DFT results

PET-OMat-S (machine-learned potential) run on rhombohedral Ru7Mo3W3 (space group R3m), point defect V_Mo⁰ (next to 2 Mo and 6 Ru), 52-atom cell, from the pure elements finished: defect formation energy = 2.89 eV
HSE06 run on HfVF6 (space group Fm-3m), neutral F vacancy, 32-atom cell, from the pure elements finished: defect formation energy = 6.65 eV
r2SCAN run on tetragonal VTi2Ge2 (space group P4/mbm), point defect Ge_V⁰, 30-atom cell, from the pure elements finished: defect formation energy = 1.86 eV
r2SCAN run on monoclinic Hg2CdS3 (space group Cm), point defect Hg_S⁰ (next to 1 Cd and 3 Hg), 30-atom cell, from the pure elements (remark: doubtful: it includes the strain energy of another functional's geometry) finished: defect formation energy = 2.89 eV
r2SCAN+SOC run on tetragonal CuRh2Nb (space group P4/mmm), point defect B_i⁰, 32-atom cell, from the pure elements finished: defect formation energy = 1.14 eV
HSE06 run on orthorhombic PdK2S2 (space group Cmc21), point defect V_S⁰ (site 1 of 2), 30-atom cell, from the pure elements finished: defect formation energy = 2.71 eV
r2SCAN run on monoclinic Al3Ga8 (space group C2/m), point defect V_Al⁰ (next to 1 Al and 11 Ga), 44-atom cell, Ga-rich (remark: doubtful) finished: defect formation energy = 0.21 eV
PBEsol run on orthorhombic GaCr2V2Se8 (space group Imm2), point defect Va_Se⁰ (next to 2 Cr and 1 V), 26-atom cell, from the pure elements finished: defect formation energy = 2.84 eV
r2SCAN+rVV10 run on Ca2MgCu2 (space group P-3m1), neutral Ca vacancy, 30-atom cell, from the pure elements (remark: doubtful) finished: defect formation energy = 1.91 eV
HSE06 run on La13Zn2 (space group P-1), neutral La vacancy (site 1 of 7), 30-atom cell, La-rich (remark: doubtful: it includes the strain energy of another functional's geometry) finished: defect formation energy = 1.21 eV
PET-OMAD-S (machine-learned potential) run on monoclinic Pt3YP (space group Pm), point defect V_Pt⁰ (12-fold site), 30-atom cell, from the pure elements finished: defect formation energy = 1.64 eV
MACE-MPA-0+D3(BJ) (machine-learned potential) run on trigonal SnHfS4 (space group P-3m1), point defect V_Hf⁰, 36-atom cell, from the pure elements finished: defect formation energy = 6.79 eV
r2SCAN run on monoclinic GaIn3N2As2 (space group Cm), point defect H_i⁰, 48-atom cell, from the pure elements finished: defect formation energy = 0.12 eV
HSE06 run on Sr2CaPbS4 (space group P2/m), neutral Pb-on-Ca antisite, 32-atom cell, from the pure elements finished: defect formation energy = 3.50 eV
PBEsol run on V4CP2N (space group P-3m1), neutral N-on-P antisite, 32-atom cell, from the pure elements finished: defect formation energy = 0.99 eV
revTPSS run on rhombohedral AgPd2RhMg4 (space group R-3m), point defect V_Ag⁰, 32-atom cell, from the pure elements (remark: doubtful: it includes the strain energy of another functional's geometry) finished: defect formation energy = 0.67 eV
r2SCAN run on Mn3Fe3Ge2 (space group P-6m2), neutral B interstitial, 24-atom cell, from the pure elements finished: defect formation energy = 0.19 eV
rVV10 run on Ti2WMoS8 (space group Imm2), neutral S vacancy (site 1 of 4), 24-atom cell, from the pure elements finished: defect formation energy = 3.38 eV
TM run on Cd6Se5Te (space group Pmm2), neutral O interstitial, 24-atom cell, from the pure elements (remark: doubtful: it includes the strain energy of another functional's geometry) finished: defect formation energy = -0.27 eV
HSE06 run on monoclinic SnGe4Se4Te (space group Cm), point defect V_Ge⁰ (site 4 of 4), 30-atom cell, from the pure elements (remark: doubtful: it includes the strain energy of another functional's geometry) finished: defect formation energy = -0.17 eV
MACE-MPA-0 (machine-learned potential) run on Y3O4Cl (space group Cmcm), neutral Cl vacancy, 32-atom cell, from the pure elements finished: defect formation energy = 3.40 eV
PET-OMat-S+D3(BJ) (machine-learned potential) run on rhombohedral Bi2Sr3Se6 (space group R-3m), point defect Sr_Bi⁰, 33-atom cell, from the pure elements finished: defect formation energy = -2.90 eV
MACE-MPA-0 (machine-learned potential) run on trigonal In2NP (space group P3m1), point defect V_In⁰ (site 4 of 6), 36-atom cell, from the pure elements finished: defect formation energy = 3.21 eV
HSE06 run on β-NiUO4, point defect V_Ni⁰, 24-atom cell, from the pure elements (remark: doubtful: it includes the strain energy of another functional's geometry) finished: defect formation energy = 6.70 eV
PET-OMat-S (machine-learned potential) run on tetragonal ZnPd6Mo (space group P4/mmm), point defect V_Zn⁰, 32-atom cell, from the pure elements finished: defect formation energy = 2.27 eV
BEEF-vdW run on rhombohedral Ga4BAs3Sb2 (space group R3m), point defect B_Ga⁰ (site 1 of 4), 40-atom cell, from the pure elements (remark: doubtful: it includes the strain energy of another functional's geometry) finished: defect formation energy = 1.44 eV
HSE06 run on monoclinic AlGa4InSb6 (space group P2), point defect V_Sb⁰ (next to 4 Ga), 24-atom cell, from the pure elements (remark: doubtful: it includes the strain energy of another functional's geometry) finished: defect formation energy = 3.21 eV
r2SCAN+D3(BJ) run on InGa6P3As4 (space group R3m), neutral Ga vacancy (site 3 of 6), 42-atom cell, from the pure elements (remark: doubtful: it includes the strain energy of another functional's geometry) finished: defect formation energy = 3.89 eV
PET-OMat-S (machine-learned potential) run on monoclinic ordered Sn0.375Ge0.0625Si0.5625 (space group Cm), point defect V_Sn⁰ (site 1 of 6), 48-atom cell, from the pure elements (remark: doubtful: a label or description may not fit the structure that was computed) finished: defect formation energy = 2.12 eV
PBEsol run on famatinite-type In0.25Ga0.75N, point defect Ga_In⁰, 32-atom cell, from the pure elements finished: defect formation energy = -1.15 eV
r2SCAN run on trigonal Al4Ga2N3P3 (space group P3m1), point defect V_N⁰ (site 1 of 3), 48-atom cell, from the pure elements finished: defect formation energy = 4.28 eV
LDA run on tetragonal Sn2YMg (space group I-42m), point defect V_Sn⁰ (10-fold site), 32-atom cell, from the pure elements (remark: doubtful: it includes the strain energy of another functional's geometry) finished: defect formation energy = 2.52 eV